Relaxed structures from a DFT study of Si on C's site near the interface of SiO2 on the polar faces of 4H-SiC (model 3)

They can include metastable forms and reference structures, such as a clean host or a free molecule. Learned potentials proposed many of the starting structures, and made any amorphous part.

A periodic cell (C90H8O62Si120, charge +3, net moment 1 μB), relaxed in r2SCAN:
280
Lattice="11.0972 0 0 -0.4268 11.089 0 -0.2774 0.1456 26.3739" pbc="T T T"
C 8.034 0.93 0.478
C 3.267 7.529 0.535
C 5.405 9.705 0.533
C 0.025 0.133 0.637
C 7.111 3.816 0.641
C 4.096 4.529 0.606
Si 10.048 9.48 0.636
C 5.001 1.571 0.675
C 10.121 3.088 0.705
C 1.127 5.275 0.738
C 1.953 2.221 0.754
C 9.246 6.073 0.815
C 6.306 6.764 0.779
C 0.306 8.197 0.751
Si 7.089 10.315 0.817
C 2.377 10.451 0.785
Si 9.775 1.324 1.203
Si 6.714 2.09 1.241
Si 3.702 2.795 1.244
Si 2.847 5.777 1.242
Si 4.989 7.975 1.25
Si 4.14 10.933 1.226
Si 0.718 3.55 1.327
Si 8.821 4.304 1.299
Si 5.826 5.019 1.291
Si 2.001 8.689 1.335
Si -0.138 6.503 1.38
C 8.315 9.136 1.358
Si 7.968 7.254 1.486
Si 1.577 0.554 1.582
Si 7.422 9.933 3.017
C 6.745 2.042 3.146
C 9.801 1.316 3.162
C 3.727 2.759 3.167
C 0.77 3.516 3.22
C 8.87 4.203 3.204
C 5.854 4.967 3.193
C 2.869 5.722 3.165
C 4.973 7.884 3.176
C 2.081 8.652 3.228
C 4.147 10.879 3.152
C -0.097 6.452 3.263
C 8.028 7.069 3.338
C 1.618 0.538 3.38
C 10.264 9.366 3.537
Si 6.226 0.373 3.775
Si 8.469 2.489 3.821
Si 5.434 3.256 3.809
Si 2.465 4.006 3.826
Si 4.55 6.177 3.824
Si 3.764 9.145 3.849
Si 3.337 1.049 3.866
Si 0.352 1.828 3.894
Si 10.572 4.727 3.863
Si 7.58 5.374 3.882
Si 1.613 6.938 3.868
Si 9.726 7.638 3.948
Si 0.864 9.869 3.94
Si 6.647 8.141 3.974
Si 9.154 10.749 4.005
C 6.332 0.256 5.68
C 8.462 2.482 5.728
C 5.459 3.224 5.711
C 2.476 3.983 5.734
C 4.595 6.187 5.731
C 3.76 9.143 5.75
C 3.346 1.021 5.756
C 0.343 1.774 5.782
C 10.584 4.718 5.762
C 7.586 5.419 5.771
C 1.622 6.933 5.767
C 9.727 7.661 5.832
C 6.721 8.361 5.818
C 0.798 9.883 5.831
C 8.922 10.647 5.851
Si 6.75 1.993 6.337
Si 1.633 0.537 6.414
Si 9.746 1.286 6.429
Si 3.756 2.749 6.369
Si 0.776 3.498 6.398
Si 8.885 4.208 6.38
Si 5.872 4.947 6.369
Si 2.897 5.697 6.388
Si -0.075 6.434 6.418
Si 8.024 7.141 6.423
Si 5.008 7.894 6.414
Si 2.066 8.64 6.424
Si 7.183 10.113 6.366
Si 4.189 10.861 6.367
Si 10.184 9.383 6.454
C 6.734 1.987 8.223
C 1.618 0.534 8.306
C 9.735 1.268 8.292
C 3.744 2.748 8.253
C 0.774 3.492 8.289
C 8.887 4.219 8.259
C 5.867 4.957 8.252
C 2.891 5.701 8.279
C -0.075 6.448 8.305
C 8.024 7.168 8.292
C 5.01 7.901 8.289
C 2.048 8.649 8.311
C 10.165 9.393 8.334
C 7.169 10.114 8.258
C 4.18 10.867 8.254
Si 7.169 3.722 8.85
Si 8.023 0.754 8.878
Si 5.017 1.508 8.876
Si 2.055 2.258 8.938
Si 10.165 2.983 8.912
Si 4.162 4.46 8.908
Si 1.197 5.211 8.941
Si 9.318 5.947 8.917
Si 6.316 6.679 8.901
Si 8.46 8.886 8.946
Si 5.457 9.628 8.898
Si 2.472 10.377 8.926
Si 3.314 7.408 8.954
Si 0.348 8.166 8.979
Si -0.517 11.122 8.96
C 8.007 0.746 10.747
C 7.165 3.731 10.711
C 4.997 1.514 10.759
C 2.049 2.27 10.842
C 10.155 2.973 10.783
C 4.146 4.469 10.797
C 1.18 5.221 10.835
C 9.325 5.961 10.797
C 6.32 6.692 10.772
C 5.445 9.627 10.778
C 2.456 10.387 10.816
C 3.298 7.412 10.854
C 0.341 8.189 10.892
C 8.46 8.882 10.854
C -0.536 11.133 10.863
Si 6.72 2.004 11.306
Si 8.876 4.229 11.347
Si 5.872 4.966 11.337
Si 5.02 7.901 11.421
Si 7.151 10.117 11.413
Si 4.166 10.873 11.407
Si 1.606 0.545 11.469
Si 9.664 1.276 11.461
Si 3.762 2.763 11.495
Si 0.741 3.502 11.45
Si 2.871 5.685 11.512
Si -0.085 6.461 11.507
Si 8.021 7.14 11.475
Si 2.05 8.684 11.525
Si 10.148 9.421 11.555
C 6.718 1.976 13.111
C 5.86 4.965 13.147
C 8.909 4.232 13.162
C 1.605 0.575 13.343
C 0.711 3.504 13.319
C 5.028 7.861 13.286
C 7.14 10.086 13.277
C 4.183 10.862 13.277
C 9.613 1.28 13.376
C -0.059 6.471 13.418
C 8.032 7.088 13.395
C 2.081 8.711 13.444
C 3.797 2.765 13.462
C 2.866 5.659 13.456
C 10.153 9.446 13.508
Si 6.308 0.308 13.784
Si 3.357 1.01 13.944
Si 0.236 1.787 13.885
Si 8.271 2.643 13.905
Si 5.644 3.283 13.927
Si 10.509 4.747 13.939
Si 7.529 5.247 13.93
Si 4.63 6.123 13.901
Si 6.733 8.336 13.885
Si 3.85 9.148 13.997
Si 8.765 10.649 14.041
Si 2.388 3.904 14.082
Si 1.654 6.991 14.075
Si 9.713 7.671 14.066
Si 0.805 9.985 14.108
C 7.153 3.712 15.144
O 6.393 0.506 15.389
O 0.08 1.874 15.489
O 4.85 5.915 15.499
H 9.698 7.641 15.545
O 6.692 8.235 15.502
O 3.424 0.836 15.556
O 10.183 4.805 15.553
O 4.22 9.131 15.616
O 2.053 3.628 15.699
O 1.796 7.213 15.693
O 1.015 10.241 15.738
O 8.424 10.679 15.66
H 7.153 3.703 16.229
Si 5.533 8.726 16.535
Si 7.06 11.094 16.47
Si 2.404 0.166 16.625
Si 1.012 2.648 16.564
Si 10.503 4.885 17.147
Si 4.689 6.019 17.104
Si 1.861 6.768 17.258
O 6.281 9.936 17.309
O 7.785 1.258 17.408
O 1.706 1.442 17.359
O 3.151 5.847 17.502
O 0.562 5.91 17.484
O 5.183 7.51 17.529
O 0.019 3.442 17.555
O 5.493 4.829 17.807
O 2.746 10.542 17.828
O 9.318 5.479 18.071
O 1.84 7.871 18.432
Si 7.518 1.654 18.931
O 6.999 3.174 19.069
Si 5.698 4.116 19.246
O 10.494 7.709 19.375
Si 2.558 10.573 19.441
Si 9.611 6.336 19.452
O 6.454 0.66 19.663
O 8.951 1.514 19.663
O 4.426 3.222 19.691
Si 0.889 8.267 19.703
O 1.122 9.878 19.81
O 3.792 9.653 19.948
O 8.152 6.758 19.962
O 3.044 0.974 20.078
O 5.969 5.273 20.336
O 5.863 7.941 20.412
O 10.406 5.327 20.451
Si 6.747 6.632 20.727
Si 3.825 2.198 20.805
Si 4.754 8.943 21.02
O 1.327 7.681 21.164
Si 6.254 0.588 21.283
Si 9.039 1.687 21.253
O 9.33 3.21 21.611
O 5.028 1.556 21.692
O 2.884 3.025 21.825
Si 10.276 4.486 21.819
O 5.543 10.156 21.786
O 10.211 0.783 21.877
O 7.627 1.184 21.919
O 3.829 8.051 21.994
O 2.693 5.676 22.065
Si 2.446 7.265 22.249
O 7.069 6.53 22.315
O 0.603 4.097 22.46
Si 2.204 4.241 22.629
O 9.475 5.357 22.899
O 8.897 9.695 22.999
Si 9.588 11.138 23.28
Si 8.155 6.08 23.402
O 2.054 7.596 23.837
O 0.369 0.14 23.999
O 2.603 4.238 24.227
O 8.759 7.35 24.169
O 9.006 0.78 24.327
Si 8.373 8.874 24.291
O 7.348 2.667 24.497
O 4.122 9.019 24.516
O 6.275 0.232 24.585
O 5.161 3.948 24.644
O 7.438 5.256 24.579
O 6.79 8.971 24.674
O 4.133 6.362 24.751
Si 7.59 1.165 24.965
Si 3.236 7.709 24.974
Si 5.423 9.793 25.029
Si 3.862 4.789 25.092
Si 6.692 3.973 25.153
Si 0.869 0.513 25.466
O 9.282 9.454 25.468
O 1.442 2.056 25.701
O 1.748 10.608 25.736
H 4.705 1.713 25.95
H 9.892 3.266 25.98
H 0.784 5.414 26.013
H 0.18 8.158 26.047
H 8.97 6.272 26.097
H 6.151 6.903 26.064

A periodic cell (C90H8O62Si120, charge +4), relaxed in r2SCAN:
280
Lattice="11.0972 0 0 -0.4268 11.089 0 -0.2774 0.1456 26.3739" pbc="T T T"
C 8.055 0.868 0.517
C 3.285 7.506 0.537
C 5.458 9.663 0.528
C 7.132 3.777 0.635
C 4.12 4.516 0.586
C 0.05 0.08 0.71
C 5.028 1.548 0.667
C 1.973 2.197 0.718
C 10.147 3.043 0.689
C 1.161 5.245 0.712
C 6.318 6.728 0.721
C 8.57 8.979 0.666
C 9.309 5.988 0.752
C 0.349 8.192 0.77
C 2.416 10.439 0.805
Si 7.163 10.228 0.986
Si 9.782 1.294 1.211
Si 6.74 2.049 1.241
Si 3.723 2.783 1.21
Si 2.869 5.763 1.23
Si 5.012 7.958 1.229
Si 4.193 10.907 1.222
Si 0.732 3.531 1.308
Si 8.847 4.261 1.272
Si 5.845 4.997 1.26
Si -0.101 6.478 1.343
Si 8.026 7.216 1.287
Si 2.043 8.665 1.34
Si 10.249 9.477 1.369
Si 1.615 0.565 1.597
C 3.732 2.773 3.149
Si 7.233 10.129 3.143
C 9.797 1.35 3.168
C 6.748 2.051 3.16
C 0.773 3.533 3.204
C 8.872 4.246 3.182
C 5.867 4.997 3.166
C 2.873 5.732 3.154
C -0.093 6.478 3.234
C 8.044 7.207 3.192
C 4.965 7.898 3.16
C 2.064 8.669 3.236
C 4.141 10.892 3.164
C 10.244 9.427 3.257
C 1.615 0.56 3.391
Si 8.465 2.528 3.831
Si 5.427 3.296 3.809
Si 2.463 4.024 3.817
Si 10.577 4.757 3.845
Si 7.586 5.454 3.821
Si 4.546 6.196 3.814
Si 6.109 0.483 3.923
Si 3.317 1.079 3.879
Si 0.347 1.855 3.894
Si 1.614 6.952 3.859
Si 9.739 7.714 3.878
Si 6.623 8.199 3.945
Si 3.747 9.161 3.858
Si 0.82 9.891 3.937
Si 9.133 10.765 3.965
C 8.456 2.517 5.731
C 5.457 3.263 5.707
C 2.476 4.006 5.725
C 10.586 4.748 5.744
C 7.592 5.477 5.72
C 4.59 6.216 5.718
C 6.295 0.316 5.759
C 3.341 1.05 5.763
C 0.34 1.804 5.778
C 1.622 6.956 5.756
C 9.728 7.708 5.771
C 6.717 8.388 5.797
C 3.756 9.171 5.755
C 0.784 9.906 5.812
C 8.928 10.671 5.82
Si 5.878 4.992 6.349
Si 1.621 0.559 6.41
Si 9.744 1.311 6.417
Si 6.748 2.049 6.367
Si 3.753 2.78 6.371
Si 0.774 3.527 6.389
Si 8.885 4.251 6.358
Si 2.894 5.723 6.379
Si -0.082 6.471 6.39
Si 8.033 7.186 6.396
Si 5.007 7.921 6.407
Si 2.054 8.666 6.417
Si 10.179 9.413 6.443
Si 7.185 10.142 6.365
Si 4.163 10.886 6.405
C 6.734 2.023 8.24
C 8.885 4.253 8.242
C 5.875 4.988 8.236
C 1.616 0.558 8.302
C 9.732 1.293 8.282
C 3.746 2.775 8.252
C 0.774 3.519 8.28
C 2.893 5.726 8.271
C -0.077 6.478 8.284
C 8.03 7.199 8.271
C 5.012 7.929 8.282
C 2.046 8.675 8.306
C 10.164 9.418 8.324
C 7.169 10.141 8.253
C 4.171 10.891 8.275
Si 7.172 3.758 8.846
Si 8.024 0.782 8.876
Si 5.015 1.537 8.883
Si 2.054 2.285 8.931
Si 10.163 3.011 8.895
Si 4.165 4.489 8.898
Si 1.195 5.241 8.927
Si 9.32 5.978 8.901
Si 6.322 6.709 8.887
Si 3.313 7.434 8.945
Si 8.46 8.913 8.937
Si 5.456 9.653 8.898
Si 2.464 10.399 8.933
Si -0.092 0.059 8.951
Si 0.346 8.191 8.969
C 8.007 0.769 10.745
C 7.166 3.759 10.707
C 4.997 1.538 10.764
C 2.051 2.294 10.837
C 10.155 2.997 10.772
C 4.15 4.494 10.79
C 1.181 5.247 10.825
C 9.328 5.986 10.785
C 6.325 6.717 10.761
C 3.299 7.436 10.848
C 8.462 8.907 10.847
C 5.447 9.651 10.778
C 2.456 10.41 10.821
C -0.108 0.068 10.857
C 0.342 8.212 10.884
Si 6.722 2.03 11.305
Si 8.876 4.257 11.337
Si 5.873 4.993 11.332
Si 0.74 3.527 11.441
Si 5.02 7.924 11.417
Si 7.151 10.141 11.412
Si 4.168 10.897 11.412
Si 1.606 0.57 11.468
Si 9.664 1.301 11.456
Si 3.763 2.789 11.495
Si 2.872 5.709 11.505
Si -0.083 6.486 11.501
Si 8.023 7.166 11.467
Si 2.05 8.707 11.523
Si 10.15 9.444 11.549
C 6.723 1.996 13.111
C 5.867 4.986 13.142
C 8.914 4.249 13.151
C 1.611 0.596 13.34
C 0.714 3.522 13.309
C 5.033 7.876 13.282
C 7.145 10.102 13.276
C 4.192 10.882 13.283
C 9.617 1.297 13.37
C 2.869 5.675 13.449
C -0.052 6.49 13.413
C 8.041 7.105 13.387
C 2.087 8.73 13.441
C 3.803 2.784 13.463
C 10.161 9.464 13.498
Si 6.315 0.331 13.8
Si 0.238 1.808 13.886
Si 8.27 2.671 13.91
Si 5.647 3.308 13.931
Si 10.51 4.768 13.935
Si 7.532 5.271 13.932
Si 4.63 6.141 13.906
Si 6.734 8.353 13.888
Si 3.359 1.03 13.954
Si 3.854 9.167 14.004
Si 8.769 10.666 14.043
Si 2.387 3.925 14.085
Si 1.661 7.012 14.078
Si 9.718 7.693 14.067
Si 0.808 10.006 14.11
C 7.158 3.742 15.144
O 6.429 0.54 15.4
O 0.085 1.887 15.487
O 10.166 4.802 15.539
O 4.854 5.918 15.498
H 9.701 7.662 15.545
O 6.696 8.235 15.5
O 3.428 0.842 15.562
O 4.233 9.146 15.616
O 2.051 3.639 15.696
O 1.821 7.233 15.689
O 1.014 10.258 15.736
O 8.44 10.675 15.658
H 7.16 3.734 16.23
Si 5.541 8.729 16.541
Si 7.087 11.099 16.486
Si 2.406 0.173 16.636
Si 1.014 2.659 16.569
Si 10.491 4.89 17.134
Si 4.693 6.015 17.11
Si 1.865 6.766 17.253
O 6.291 9.94 17.305
O 7.855 1.239 17.438
O 1.71 1.455 17.361
O 0.553 5.919 17.436
O 0.013 3.452 17.548
O 3.152 5.838 17.492
O 5.185 7.509 17.527
O 5.499 4.82 17.8
O 2.734 10.529 17.831
O 9.3 5.488 18.041
O 1.837 7.853 18.435
Si 7.572 1.652 18.958
O 7.028 3.166 19.051
Si 5.709 4.085 19.232
O 10.494 7.663 19.395
Si 9.608 6.291 19.453
Si 2.569 10.534 19.451
O 6.511 0.647 19.676
O 8.994 1.538 19.718
O 4.448 3.168 19.657
Si 0.888 8.232 19.714
O 1.135 9.84 19.831
O 3.813 9.608 19.928
O 8.159 6.701 19.999
O 3.065 0.932 20.092
O 5.959 5.23 20.337
O 10.411 5.213 20.376
O 5.864 7.887 20.458
Si 3.856 2.164 20.794
Si 6.747 6.573 20.753
Si 4.758 8.915 21.032
O 1.325 7.623 21.162
Si 6.284 0.562 21.293
Si 9.071 1.646 21.316
O 5.061 1.537 21.686
O 9.381 3.154 21.734
O 2.932 3.008 21.813
Si 10.326 4.451 21.795
O 5.555 10.132 21.778
O 10.207 0.679 21.932
O 7.652 1.14 21.957
O 3.809 8.068 22.023
O 2.751 5.66 22.067
O 7.074 6.434 22.34
Si 2.446 7.24 22.254
O 0.657 4.084 22.431
Si 2.253 4.223 22.613
O 9.575 5.432 22.817
O 8.818 9.642 23.151
Si 9.564 11.064 23.347
Si 8.214 6.011 23.383
O 2.01 7.552 23.836
O -0.083 11.04 24.072
O 2.637 4.214 24.22
O 8.724 7.291 24.209
Si 8.142 8.753 24.307
O 9.064 0.789 24.399
O 7.267 2.549 24.518
O 7.606 5.094 24.549
O 6.538 8.725 24.5
O 5.207 4.014 24.615
O 3.973 9.091 24.554
O 5.929 11.2 24.595
O 4.119 6.389 24.742
Si 7.614 1.082 25.02
Si 3.189 7.715 24.966
Si 5.365 9.729 25.036
Si 6.725 3.912 25.138
Si 3.885 4.808 25.067
Si 0.834 0.41 25.514
O 1.407 1.979 25.698
O 8.751 9.337 25.701
O 1.775 10.587 25.775
H 4.746 1.684 25.941
H 9.91 3.223 25.963
H 0.823 5.388 25.987
H 9.072 6.16 26.034
H 6.072 6.865 25.998
H 0.065 8.344 26.045

A periodic cell (C90H8O62Si120, charge +4), relaxed in r2SCAN:
280
Lattice="11.0972 0 0 -0.4268 11.089 0 -0.2774 0.1456 26.3739" pbc="T T T"
C 8.052 0.932 0.469
C 3.285 7.529 0.53
C 5.432 9.704 0.538
C 0.04 0.134 0.635
C 7.122 3.817 0.638
C 4.109 4.533 0.601
Si 10.068 9.482 0.6
C 5.015 1.573 0.67
C 1.965 2.228 0.745
C 10.133 3.089 0.705
C 1.138 5.281 0.737
C 9.259 6.072 0.813
C 6.323 6.765 0.78
C 0.321 8.2 0.75
Si 7.122 10.316 0.807
C 2.395 10.453 0.777
Si 9.787 1.324 1.194
Si 6.728 2.091 1.234
Si 3.715 2.799 1.234
Si 2.861 5.78 1.235
Si 5.007 7.977 1.245
Si 4.161 10.936 1.22
Si 0.73 3.555 1.32
Si 8.831 4.303 1.295
Si 5.838 5.02 1.286
Si 2.021 8.689 1.318
Si -0.128 6.507 1.376
C 8.352 9.131 1.355
Si 7.985 7.251 1.484
Si 1.597 0.563 1.565
Si 7.457 9.924 3.006
C 6.754 2.046 3.143
C 4.164 10.878 3.146
C 9.804 1.318 3.169
C 3.734 2.764 3.16
C 0.777 3.524 3.216
C 8.877 4.205 3.203
C 5.861 4.97 3.191
C 2.878 5.729 3.162
C 4.988 7.894 3.175
C 2.088 8.654 3.216
C -0.094 6.463 3.264
C 8.034 7.065 3.343
C 1.626 0.55 3.369
C 10.243 9.384 3.67
Si 6.241 0.382 3.776
Si 8.472 2.498 3.821
Si 5.439 3.258 3.804
Si 2.473 4.01 3.821
Si 4.561 6.18 3.822
Si 3.775 9.148 3.843
Si 3.351 1.056 3.858
Si 0.359 1.839 3.887
Si 10.577 4.729 3.86
Si 7.584 5.369 3.883
Si 1.62 6.937 3.863
Si 0.89 9.883 3.892
Si 9.721 7.616 3.972
Si 6.663 8.142 3.981
Si 9.155 10.788 4.054
C 6.324 0.256 5.679
C 3.337 1.019 5.749
C 8.455 2.486 5.729
C 5.454 3.222 5.708
C 2.473 3.981 5.731
C 4.591 6.186 5.73
C 3.75 9.143 5.745
C 0.331 1.776 5.777
C 10.58 4.718 5.761
C 7.58 5.418 5.773
C 1.617 6.928 5.762
C 6.715 8.361 5.824
C 0.765 9.874 5.809
C 9.718 7.655 5.857
C 8.894 10.646 5.885
Si 6.742 1.995 6.337
Si 1.62 0.546 6.397
Si 9.733 1.302 6.435
Si 3.75 2.748 6.365
Si 0.771 3.502 6.394
Si 8.879 4.211 6.381
Si 5.866 4.945 6.368
Si 2.895 5.693 6.384
Si -0.076 6.427 6.423
Si 8.007 7.135 6.432
Si 4.999 7.893 6.413
Si 2.058 8.628 6.409
Si 7.157 10.114 6.381
Si 4.178 10.862 6.364
Si 10.161 9.378 6.466
C 6.726 1.985 8.223
C 3.737 2.744 8.25
C 1.606 0.525 8.295
C 9.725 1.264 8.296
C 0.767 3.488 8.286
C 8.88 4.218 8.261
C 5.859 4.954 8.252
C 2.884 5.697 8.277
C -0.082 6.444 8.309
C 8.016 7.164 8.299
C 5.001 7.899 8.289
C 2.034 8.65 8.301
C 10.155 9.39 8.341
C 7.155 10.111 8.268
C 4.171 10.865 8.251
Si 7.161 3.72 8.849
Si 8.011 0.752 8.881
Si 5.009 1.505 8.874
Si 2.048 2.256 8.931
Si 10.158 2.984 8.911
Si 4.154 4.457 8.906
Si 1.191 5.208 8.942
Si 9.31 5.945 8.92
Si 6.305 6.676 8.902
Si 3.304 7.406 8.948
Si 5.443 9.625 8.901
Si 2.463 10.374 8.92
Si 0.338 8.163 8.98
Si 8.447 8.884 8.951
Si 10.571 11.119 8.96
C 7.997 0.743 10.75
C 7.156 3.728 10.711
C 4.988 1.511 10.758
C 2.04 2.264 10.838
C 10.146 2.97 10.784
C 4.137 4.466 10.797
C 1.172 5.218 10.836
C 9.317 5.958 10.8
C 6.311 6.689 10.774
C 5.434 9.624 10.78
C 2.446 10.385 10.812
C 3.287 7.41 10.851
C 0.332 8.185 10.893
C 8.451 8.879 10.858
C 10.552 11.131 10.863
Si 6.71 2.003 11.307
Si 8.865 4.228 11.348
Si 5.862 4.964 11.338
Si 5.008 7.899 11.423
Si 7.139 10.115 11.416
Si 4.155 10.872 11.408
Si 1.597 0.542 11.47
Si 9.653 1.273 11.464
Si 3.753 2.761 11.495
Si 0.732 3.499 11.451
Si 2.862 5.683 11.513
Si -0.093 6.458 11.511
Si 8.011 7.137 11.479
Si 2.041 8.682 11.525
Si 10.139 9.418 11.558
C 6.711 1.971 13.113
C 5.854 4.961 13.148
C 8.903 4.224 13.164
C 1.598 0.572 13.343
C 0.704 3.499 13.318
C 5.02 7.855 13.286
C 7.132 10.079 13.279
C 4.175 10.858 13.276
C 9.606 1.274 13.377
C -0.064 6.467 13.422
C 8.027 7.081 13.399
C 2.075 8.709 13.442
C 3.79 2.76 13.461
C 2.859 5.654 13.456
C 10.147 9.442 13.509
Si 6.297 0.305 13.791
Si 3.347 1.008 13.95
Si 0.226 1.786 13.893
Si 8.258 2.644 13.915
Si 5.634 3.281 13.933
Si 10.5 4.746 13.949
Si 7.519 5.245 13.94
Si 4.62 6.12 13.91
Si 6.722 8.332 13.893
Si 3.841 9.146 14.003
Si 8.754 10.645 14.049
Si 2.378 3.903 14.088
Si 1.649 6.992 14.083
Si 9.706 7.67 14.076
Si 0.798 9.983 14.115
C 7.141 3.714 15.149
O 6.388 0.504 15.392
O 0.07 1.876 15.494
O 4.846 5.907 15.502
O 6.681 8.228 15.507
O 3.418 0.833 15.558
O 10.164 4.795 15.556
H 9.691 7.641 15.554
O 4.215 9.132 15.616
O 2.045 3.623 15.7
O 1.807 7.221 15.693
O 1.011 10.24 15.741
O 8.415 10.672 15.663
H 7.141 3.704 16.235
Si 5.524 8.723 16.544
Si 7.053 11.091 16.48
Si 2.401 0.163 16.634
Si 1.004 2.647 16.573
Si 4.68 6.012 17.112
Si 10.492 4.887 17.153
Si 1.859 6.769 17.262
O 6.272 9.933 17.312
O 7.782 1.26 17.406
O 1.699 1.44 17.361
O 3.14 5.834 17.497
O 0.549 5.922 17.459
O 5.167 7.506 17.531
O 0.016 3.448 17.56
O 5.491 4.826 17.807
O 2.747 10.54 17.831
O 9.311 5.482 18.077
O 1.843 7.866 18.437
Si 7.521 1.657 18.932
O 7.002 3.177 19.066
Si 5.7 4.115 19.249
O 10.496 7.71 19.375
Si 2.561 10.573 19.448
Si 9.612 6.34 19.459
O 6.46 0.66 19.663
O 8.957 1.518 19.655
O 4.43 3.22 19.693
Si 0.89 8.268 19.708
O 1.125 9.878 19.811
O 3.796 9.654 19.949
O 8.154 6.762 19.971
O 3.048 0.974 20.081
O 5.971 5.274 20.335
O 10.414 5.329 20.45
O 5.863 7.941 20.412
Si 6.747 6.633 20.729
Si 3.83 2.197 20.809
Si 4.759 8.946 21.023
Si 9.047 1.69 21.245
O 1.329 7.683 21.168
Si 6.261 0.588 21.283
O 9.337 3.211 21.608
O 5.036 1.556 21.694
O 2.891 3.025 21.829
Si 10.283 4.486 21.816
O 5.551 10.157 21.79
O 10.226 0.789 21.866
O 7.639 1.182 21.917
O 3.833 8.058 22.001
O 2.702 5.678 22.065
Si 2.452 7.266 22.248
O 7.066 6.531 22.32
O 0.608 4.102 22.463
Si 2.21 4.244 22.626
O 9.477 5.354 22.897
O 8.91 9.698 22.979
Si 9.602 11.141 23.263
Si 8.159 6.08 23.398
O 2.066 7.596 23.841
O 0.381 0.14 23.991
O 2.612 4.244 24.227
O 8.769 7.35 24.161
O 9.022 0.776 24.321
Si 8.388 8.876 24.267
O 7.37 2.675 24.493
O 4.136 9.027 24.524
O 6.285 0.24 24.584
O 5.173 3.944 24.644
O 7.447 5.266 24.586
O 4.155 6.364 24.749
O 6.81 8.981 24.674
Si 7.606 1.17 24.95
Si 3.254 7.709 24.966
Si 5.442 9.8 25.021
Si 6.704 3.977 25.146
Si 3.875 4.792 25.083
Si 0.888 0.52 25.45
O 9.303 9.456 25.443
O 1.448 2.064 25.692
O 1.765 10.615 25.729
H 4.72 1.715 25.944
H 9.9 3.265 25.98
H 0.792 5.423 26.012
H 0.193 8.157 26.046
H 8.977 6.272 26.095
H 6.171 6.904 26.065
